First-principles data

monoclinic gallium oxide (100) covered by tantalum nitride (10$\bar{1}$0) (P$\bar{6}$m2) by r2SCAN+rVV10 with HSE06 band edges (remark: this method failed a lab check: a barrier's change between two metals on one substrate) → n-SBH 0.71 eV, p-SBH 3.46 eV
Pnma CaTiO3(010) on I41/a SrZnF4(001) by r2SCAN+rVV10 → interface separation energy 1.55 J m⁻², minimum interfacial distance 1.96 Å, interface dipole barrier -1.29 eV
SrGe$_{0.75}$Hf$_{0.25}$O$_3$/Na$_{0.5}$K$_{0.5}$NbO$_3$ heterojunction, strained to SrTiO$_3$ (001) by a dielectric-dependent hybrid + spin-orbit coupling → valence band discontinuity ΔE$_v$ (positive if higher in SrGe0.75Hf0.25O3) -0.013 eV, calculated band gap of SrGe0.75Hf0.25O3 4.566 eV, calculated band gap of Na0.5K0.5NbO3 3.110 eV
aluminum phosphide/ZnSe$_{0.0625}$S$_{0.9375}$ heterojunction, strained to AlP (110) by HSE06 + spin-orbit coupling → valence band discontinuity ΔE$_v$ (positive if higher in AlP) 0.552 eV, calculated band gap of AlP 2.250 eV, calculated band gap of ZnSe0.0625S0.9375 3.113 eV